DFT results

When the gas-phase ligand exchange SiH3N(CH3)2 + Al(C2H5)3 → SiH3CH2CH3 + Al(N(CH3)2)(C2H5)2 is calculated with transition-state theory with Eckart tunneling on PW6B95-D3(BJ)//ωB97X-D3(BJ) (remark: not checked against measurements; overstated, as the saddle lies below the reactants), the log10 of the rate constant in cm³ molecule⁻¹ s⁻¹ (100 °C, high-pressure limit) is -17.1, the log10 of the rate constant in cm³ molecule⁻¹ s⁻¹ (200 °C, high-pressure limit) is -17.1, the log10 of the rate constant in cm³ molecule⁻¹ s⁻¹ (300 °C, high-pressure limit) is -16.9 and the log10 of the rate constant in cm³ molecule⁻¹ s⁻¹ (400 °C, high-pressure limit) is -16.8. When a self-supporting film (orientation (110), thickness 0.64 nm) of IrAl (space group Pm-3m) (3 atomic layers, with 7.9 H atoms/nm² adsorbed in an ordered layer on the top face) is calculated with r2SCAN (remark: not checked against measurements), the adsorption energy per H atom (against ½ H2, negative if bound, without zero-point energy) is -0.67 eV. We ran PBE0-D3(BJ) on the gas-phase reaction PH2(NH2) → PH2 + NH2 and found that its P-N distance to the leaving ligand in the reactant is 1.703 Å, its total Wiberg-Mayer bond order to the leaving ligand is 0.98, its relaxed force constant of the bond that breaks is 339 N/m, its Bader charge on the leaving ligand in the reactant is -0.69 e and its electronic dissociation energy to unrelaxed fragments is 337 kJ/mol. When an O atom (neighbours Zn at 1.93 Å (which has 4 O), In at 2.08 Å (5 O), In at 2.30 Å (6 O); 2.66 Å from the defect) at an O vacancy (charge +1; the missing O was bonded to 3 In; nearest metals In at 2.0 Å, In at 2.0 Å, In at 2.3 Å, Zn at 3.4 Å and Zn at 3.5 Å) in amorphous ternary oxide containing indium and zinc in a mole ratio of 5 to 1 is calculated with LAK on r2SCAN geometries (remark: not checked against measurements; a learned potential made the glass; it may ionize in a larger cell; this form is never the stable one in HSE06), the isotropic ¹⁷O hyperfine coupling is -54.6 MHz, the principal ¹⁷O hyperfine value (smallest in size) is -43.8 MHz, the principal ¹⁷O hyperfine value (middle in size) is -44.0 MHz and the principal ¹⁷O hyperfine value (largest in size) is -76.1 MHz. We ran CCSD(T)//ωB97X-D3(BJ) on the gas-phase ligand exchange SiCl4 + SiH2Cl2 → SiHCl3 + SiHCl3 (remark: not checked against measurements) and found that its activation enthalpy at 298 K (from separated reactants, singlet path) is 191.7 kJ/mol. When O2 adsorbed on Rh(111) precovered with 1.3 (Cp) per nm² (1.57 nm² cell) is calculated with rev-vdW-DF2, the net Bader charge on the adsorbate is -0.81 e, the work function change on adsorption is 0.16 eV and the highest harmonic wavenumber of the adsorbate is 656 cm-1. We ran r2SCAN on r2SCAN+rVV10 geometries on a polar o-phase (Pca21) HfO2 (101) film with 10 layers of metal ions and vacuum on both sides (polar axis c, bare) (remark: not checked against measurements; includes the effect of the field from its faces' net charge; it may have no barrier to the lower form; only metastable) and found that its excess energy per surface area (mean of both faces, relative to the crystal) is 2.188 J/m² and its energy relative to the bulk monoclinic (P21/c) phase is 558.7 meV per cation. When Zn on Si's site next to Zn on Si's site in diamond cubic Si (space group Fd-3m) (charge -1, spin 1/2, about C2h symmetry, nucleus: Si with 4 Si at 2.35 to 2.36 Å, 3.81 Å from the atom with the most spin, mean of 4 alike) is calculated with HSE06 (remark: probably depends on the cell's size), the net spin on the atom (in its Voronoi cell) is 0.016 electrons, the net s spin on the atom (in its PAW sphere) is 0.001 electrons, the net p spin on the atom (in its PAW sphere) is 0.008 electrons and the net d spin on the atom (in its PAW sphere) is 0.001 electrons. When the surface reaction SiBr2Cl2(ads) → SiBrCl2(ads) + Br(ads) on C49-TiSi2(021) with Si termination (lattice parameters a < c < b) is calculated with optB88-vdW//rev-vdW-DF2 (remark: not checked against measurements), the reaction energy (each species adsorbed separately) is -1.29 eV. We ran PBE0-D3(BJ) on r2SCAN+rVV10 geometries on the reaction Si-N + H2S → Si-SH + H-N of one molecule with one Si-N bond in a-SiCN:H (39 at.% H, Si36N22C28H54) (at one 1.75 Å bond picked as typical, with the attacked Si bonded to 1 N and 3 C, and the leaving N to 3 Si at angles of 119° and 143° to the bond) (remark: barely checked against measurements; the glass is a bond-switching model; probably about 0.2 eV too low, to judge by coupled cluster on molecules) and found that its transition-state energy (relative to the free gas and the empty glass) is 1.85 eV and its activation barrier (from the molecule's lowest state beside the bond) is 2.16 eV. When a two-atom system of uncharged He and Lu in free space (lowest electronic state found, classical scattering by the repulsive part of the potential, by centre-of-mass energy) is calculated with scalar-relativistic Hartree-Fock (remark: not checked against measurements), the momentum-transfer cross section (at 100 eV) is 1.75 Å², the momentum-transfer cross section (at 300 eV) is 0.882 Å², the momentum-transfer cross section (at 1000 eV) is 0.376 Å² and the momentum-transfer cross section (at 3000 eV) is 0.153 Å². When the aqueous cleavage of the Si-O bond of Si(OH)2-O in the ring Si(OH)2O(SiH2O)3 (a cluster model of SiO2) by OH⁻ (3 further explicit waters, etchant at 1 mol/L, associative path) is calculated with B3LYP-D4/C-PCM (remark: this method missed its lab check), the Gibbs energy rise at 25 °C (between the two points that set ωB97M-V's barrier) is 78.9 kJ/mol. We ran RPBE on B substitution for Si at the Σ11 (113)[1-10] symmetric tilt GB in fluorite NiSi2 (one solute atom per 0.72 nm²) (remark: not checked against measurements) and found that its Rice-Wang change in the work of separation per solute atom (negative if embrittling) (solute at its most stable site on either fracture surface) is 0.58 eV. When gaseous BF3(NH3) (name: amminetrifluoroboron) is calculated with ωB97M-V without VV10//ωB97X-D3(BJ) (remark: not checked against measurements), the mean static electronic polarizability is 4.18 Å³. We ran ωB97M-V//ωB97X-D3(BJ) on gaseous NbMe2 (name: dimethylniobium) and found that its Nb 4d share of the orbital emptied by vertical ionization is 63 %, its Nb 5s share of the orbital emptied by vertical ionization is 28 % and its root-mean-square radius of the orbital emptied by vertical ionization is 1.6 Å. When the gas-phase abstraction reaction of MoO2Cl2 with SiCl3 to give MoO2Cl and SiCl4 is calculated with transition-state theory with Eckart tunneling on ωB97M-V//ωB97X-D3(BJ) (remark: not checked against measurements; overstated, as the saddle lies below the reactants), the log10 of the reaction probability per collision (100 °C, high-pressure limit) is -5.1, the log10 of the reaction probability per collision (200 °C, high-pressure limit) is -5.3, the log10 of the reaction probability per collision (300 °C, high-pressure limit) is -5.4 and the log10 of the reaction probability per collision (400 °C, high-pressure limit) is -5.5. We ran r2SCAN-D4//ωB97X-D3(BJ) on H⁻ formation from gaseous MoH2F4 by electron-induced ion-pair dissociation, leaving a rearranged MoHF4⁺ fragment (remark: not checked against measurements; lacks the spin-orbit correction) and found that its thermochemical threshold energy at 0 K is 10.62 eV. We ran LAK on r2SCAN geometries on an In atom (bonded to 4 O; to 5 O without the defect; 3.42 Å from the defect) at an O vacancy holding one H (charge +1; as H on metal; the missing O was bonded to 2 In and 1 Ga; nearest metals Ga at 1.7 Å, In at 2.1 Å, Zn at 3.3 Å, In at 3.4 Å and In at 3.6 Å) in low-density a-InGaZnO4 model with ρ = 4.75 g·cm⁻³ (remark: such values missed their lab check, which had only other elements; a learned potential made the glass; includes a lasting rearrangement of the glass) and found that its quadrupole coupling C_Q of ¹¹⁵In is 228 MHz. We ran r2SCAN ΔSCF on the C interstitial in β-Ga2O3 (charge +2, atom: O with 1 C at 1.31 Å and 1 Ga at 1.99 Å, 1.3 Å from the defect) (remark: such values missed their lab check) and found that its core-level O 1s binding-energy shift (relative to the same site in the perfect crystal) is 3.17 eV, its core-level O 1s binding-energy shift (relative to the mean over O's sites in the perfect crystal) is 2.95 eV, its initial-state part of the O 1s shift (relative to the same site in the perfect crystal) is 3.04 eV and its final-state (screening) part of the O 1s shift (relative to the same site in the perfect crystal) is 0.13 eV. When WF6 adsorbed on amorphous SiO2 with 4.1 F per nm² (coverage 0.69 per nm², intact) is calculated with HSE06-D3//r2SCAN+rVV10 (remark: not checked against measurements; one small patch, and a learned potential made the glass; the surface is metastable, as it has a lower form), the adsorption energy (negative if bound) is -0.58 eV. We ran r2SCAN+rVV10 on a surface O atom (bonded to 3 Ti, and to Hf of the adsorbate; 1.2 Å below the adsorbate-free surface's top heavy atom; one of 2 alike) beside the adsorbed product of the step HfCl3* → HfCl2* + Cl* (earlier: HfCl4 dissociates at its bond to Cl) on clean anatase TiO2(101) surface (coverage 0.86 per nm²) (remark: the product may have lower forms) and found that its shortest bond length O-Ti is 2.02 Å, its longest bond length O-Ti is 2.19 Å and its bond length O-Hf (to the adsorbate) is 2.24 Å. We ran B2GP-PLYP-D3(BJ)//ωB97X-D3(BJ) on the gas-phase dissociative ionization e⁻ + CuCp(PMe3) → CuCp⁺ + PMe3 + 2 e⁻ (remark: not checked against measurements) and found that its thermochemical threshold energy at 0 K is 10.03 eV. When the gas-phase reaction Cd(OH)2 → Cd(OH) + OH is calculated with a collision-limit estimate on PBE0-D3(BJ) (remark: not checked against measurements), the log10 of an upper bound on the high-pressure rate constant in s⁻¹ (200 °C) is -18.6, the log10 of an upper bound on the high-pressure rate constant in s⁻¹ (300 °C) is -12.3 and the log10 of an upper bound on the high-pressure rate constant in s⁻¹ (400 °C) is -7.9. We ran HSE06 on r2SCAN+rVV10 geometries on monoclinic P21/c HfO2 with 3.12% cation-site Ba doping and 1.56% of O sites vacant for charge compensation (clamped to the polar phase's (001) plane at +3% biaxial strain, in its own lowest orientation, one quasi-random Hf31BaO63 cell) (remark: not checked against measurements) and found that its calculated band gap (counting any defect levels) is 5.65 eV.